Simulation summary

At the r²SCAN level, CaPdP₂O₇ (space group Imma, #74) shows a √⟨u²⟩ per Cartesian component for Ca at 298 K of 0.096 Å, a √⟨u²⟩ per Cartesian component for Pd at 298 K of 0.076 Å, a √⟨u²⟩ per Cartesian component for P at 298 K of 0.080 Å and a √⟨u²⟩ per Cartesian component for O at 298 K of 0.100 Å.